According to r2SCAN, ordered Pt₂Ge₀.₅Si₀.₅ (#123) has a cell parameter a of 3.950 Å and a unit-cell edge length c of 6.176 Å.
According to r2SCAN, neutral Sb on the P site (Sb_P) in ordered AlP₀.₂Sb₀.₈ (#82) (40-atom cell, from the pure elements) has a ΔEf of 0.93 eV.
At the r2SCAN level, Al₄AsGa₁₂N₁₃P₂ (#6) (close pair) shows a minimum distance between the two arsenic atoms of 3.290 Å.
At the HSE06 level, a film, in (010) orientation, of Zr₃Pt₃ZnAl₂ intermetallic (about 12 Å thick ({10-10} on the underlying hexagonal axes), with Pd for the outermost Pt) shows a density of states N(E) averaged over approximately EF ± 0.2 eV of 0.502 states/eV per atom.